Simulation summary

formula & symmetry & theory & result \\
\hline
BaSr4Ca & P4/mmm & DFT (r2SCAN) & mean atomic volume 55 Å³/atom \\
Na4CdTl3 & P-4m2 & DFT (r2SCAN) & unscreened free-electron (Drude) plasma energy 3.57 eV; lowest of the three principal unscreened plasma energies 3.41 eV; lowest plasmon energy ħω_pl 9.05 eV; localised surface plasmon Q factor (−ε$_{1}$/ε$_{2}$) for 633 nm light 0.37; absorptance averaged over the solar spectrum in the opaque limit 37 %; visible light transmittance of a 10 nm film 17 % \\
Ba2TiSnO6 & Fm-3m & DFT (r2SCAN) & elastic shear modulus 108 GPa; Young's modulus 267 GPa; Poisson's ratio σ 0.24; density ρ 6.66 g/cm³; inverse volume compressibility 169 GPa; elastic anisotropy (universal index) 0.04 \\
Ag$_{2}$Pd$_{8}$Rh & #12 & DFT (r2SCAN) & mean atomic volume 15 Å³/atom \\
LiAuCm$_{4}$O$_{8}$ & #65 & hybrid DFT (HSE06) & computed band gap 2.7 eV \\
AuP$_{2}$Pd$_{5}$ & #71 & DFT (r2SCAN) & absorptive part of the interband relative permittivity at 3 eV 10; absorptive part of the interband relative permittivity at 5 eV 7.0 \\
AuCu$_{2}$Y$_{2}$ & #12 & DFT (r2SCAN) & spectral extent of optical hyperbolicity 0.00 eV; mean ε2 over 800–2500 nm (interband only, no Drude term) 45 \\
Li2CrVO4 & C2/m & r²SCAN+U & electron effective mass 3.50 mₑ \\
monoclinic Na₂SrCoV₂O₈ & P2₁/c, #14 & r²SCAN+U & total magnetic moment per atom 0.2 μB/atom \\
LaPdSr & #63 & r²SCAN+rVV10 & C$_{11}$ 62.5 GPa; C$_{12}$ 15.8 GPa; C$_{13}$ 32.1 GPa; C$_{22}$ 34.7 GPa; C$_{23}$ 23.8 GPa; C$_{33}$ 43.8 GPa \\
Au$_{2}$La$_{2}$Sn & #71 & DFT (r2SCAN) & absorptive part of the interband relative permittivity at 0.5 eV 76; absorptive part of the interband relative permittivity at 0.75 eV 40; absorptive part of the interband relative permittivity at 1 eV 23; absorptive part of the interband relative permittivity at 1.25 eV 23; absorptive part of the interband relative permittivity at 1.5 eV 23; absorptive part of the interband relative permittivity at 2 eV 14 \\
IrMgO$_{6}$Sr$_{2}$ & #87 & DFT (r2SCAN) & average spin moment per Ir atom including induced moments 2.77 μB \\